orthorhombic AlGaBAs₃ in C222₁, no. 20 by TASK => electron band mass 0.31 m_e
CaTlSCl in R3m by LDA => electron band mass 1.19 m_e
MgCd2SSe2 in P3m1 by r2SCAN => electron band mass 0.23 m_e
tetragonal AlTl₂H₅ in P4/mmm, no. 123 by HSE12 => electron band mass 0.25 m_e